crystal	case	theory	remark	result
gas-phase dissociative ionization e⁻ + dmbd → CH3C(CH2)C(CH2)2 + H⁺ + 2 e⁻	parent molecule: 2,3-dimethyl-1,3-butadiene	r²SCAN-D4//ωB97X-D3(BJ)	-	thermochemical threshold energy at 0 K 17.20 eV
fluorinated (10-10)-oriented wurtzite ZnO, fluorine areal density 11.9×10¹⁴ cm⁻²	ligand transfer F* + AlCl3 → Cl* + AlFCl2, which hands Cl to a top Zn atom (originally bonded to 4 F and 1 O), cell area 1.34 nm²	ωB97M-V//r²SCAN+rVV10	r2SCAN+rVV10 missed its lab check on barriers; a higher saddle may lie on the way; a lower path may exist; other bonds change too; the surface is metastable, as it has a lower form	activation barrier (from an intermediate) 0.59 eV; transition-state energy (relative to the separated reactants) -1.94 eV; reverse barrier (from an intermediate) 1.60 eV; overall barrier (largest rise from any state to a later one, desorption included) 2.79 eV
gas-phase dissociative ionization e⁻ + PMe2(OSiMe3) → PMe2 + OSiMe3⁺ (rearranged) + 2 e⁻	-	ωB97M-V//ωB97X-D3(BJ)	not checked against measurements	thermochemical threshold energy at 0 K 10.28 eV
baddeleyite-type HfO2	N_{O}-N_{O}, q = +4, 3-coordinate O site, point group C1	PBEsol at r²SCAN's lattice	-	bond length N-N (at the defect) 1.130 Å
h-BN	Y_{B}	DD-RSH-CAM	-	zero phonon line (electron capture at charge +1) 5.42 eV; relaxation energy (electron capture at charge +1) 0.81 eV; mean phonon energy (electron capture at charge +1) 117 meV; lower bound on the Huang Rhys factor (electron capture at charge +1) 6.9; classical barrier to nonradiative capture (electron capture at charge +1) 6.55 eV; emission peak if radiative (electron capture at charge +1) 4.61 eV
gaseous SnH2(NMe2)2	name: bis(dimethylamido)dihydridotin	ωB97M-V//ωB97X-D3(BJ)	not checked against measurements	vertical ionization energy 7.91 eV; adiabatic ionization energy 7.21 eV
wurtzite AlN with B on 20.8% of the cation sites	stress-free, one quasi-random Al38B10N48 cell	DFT (PBEsol)	-	static permittivity perpendicular to c (at fixed strain) 9.10; static permittivity along c (at fixed strain) 10.82
ZB Al0.75Sc0.25N:Hf,C (8.33% of cations replaced by Hf, 8.33% of anions by C)	fully relaxed, single Al32Sc12Hf4C4N44 SQS	DFT (PBEsol)	not checked against measurements	lattice constant a 4.554 Å
tetragonal (P42/nmc) ZrO2 with Al on 12.5% of the cation sites and compensating vacancies on 3.12% of the O sites, with the dopants filling adjacent cation planes in turn, normal to the polar phase's a axis	unstrained Zr28Al4O62 supercell	r²SCAN+rVV10	-	volume per cation site 33.09 Å³
adsorbate-free Si(001)-(2×1) with one As atom immediately below the reaction site	reaction SiH2Cl2(g) → SiHCl2* + H* (dissociative adsorption) at the two atoms of one dimer (bare Si and bare Si), surface supercell of 2.36 nm²	r²SCAN+rVV10	-	length of the new Si-Si bond in the product 2.33 Å; length of the new H-Si bond in the product 1.49 Å
Σ21 (4-21)[11-2] symmetric tilt grain boundary in rock-salt TaC	-	LAK + Landauer transport	the same calculation in r2SCAN missed its lab check on pure metals' clean boundaries	specific resistance 1.82 fΩ m²; mean electron reflection probability 66.3 %; Landauer conductance per area 0.3644 ×10¹⁵ S/m²
zinc-blende ZnS(110), with one H2S for each top Zn, a third of them split into SH and H	band of the S-H stretch of SH2 bonded to Zn (mixed with the S-H stretch of SH bonded to Zn; the highest in wavenumber of 6 such; one mode per cell), 1.2 nm² cell	DFT (PBEsol)	-	harmonic wavenumber 2574 cm-1
wz-AlN:Li,Si with 4.17% Li and 8.33% Si as percentages of all cation sites	fully relaxed, single Al42Si4Li2N48 SQS	r²SCAN+rVV10	-	mean Bader charge of Al 2.50 e; mean Bader charge of Si 3.16 e; mean Bader charge of Li 0.87 e; mean Bader charge of N -2.49 e
aqueous cleavage of the Si-O bond of Si(OH)2-O in the ring Si(OH)2O(SiH2O) (a cluster model of strained SiO2) by water (helped by H3PO4)	3 added explicit waters, c(etchant) = 1 mol/L, along the associative path	ωB97M-V/SMD//B3LYP-D4	this method missed its lab check	Gibbs energy barrier at 25 °C (largest rise from the reactants or any minimum reached first) 32.6 kJ/mol; log10 of the Eyring rate per bond in s⁻¹ (25 °C, 1 mol/L of etchant) 7.1; log10 of the second-order Eyring rate constant per bond in L mol⁻¹ s⁻¹ (25 °C, dilute limit) 7.1
gas-phase dissociative ionization e⁻ + YH(vinyl)2 → YH(vinyl) + C2H3⁺ + 2 e⁻	-	PBE0-D3(BJ)//ωB97X-D3(BJ)	not checked against measurements	thermochemical threshold energy at 0 K 12.10 eV
zinc blende Al0.83Sc0.17N with Lu on 4.17% of the cation sites	stress-free, one quasi-random Al38Sc8Lu2N48 cell	DFT (r2SCAN)	the same calculation in HSE06 missed its lab check	computed band gap (counting any defect levels) 3.3 eV